DFT results

| compound | case | method | remark | Arrhenius activation energy for desorption of the gaseous product at 250 °C [eV] | log10 of the rate coefficient for desorption of the gaseous product in s⁻¹ at 250 °C |
|---|---|---|---|---|---|
| chlorinated monoclinic HfO2(-111) slab with a terminal Cl density of 2.3 nm⁻² and a bridging Cl density of 6.9 nm⁻² | reaction Mo(CO)6 → Mo(CO)5* + CO, lateral cell area 1.31 nm², under 10 Pa of gas | transition-state theory on rev-vdW-DF2//r2SCAN+rVV10 | not checked against measurements; includes the strain of a crowded layer | 0.07 | 13.0 |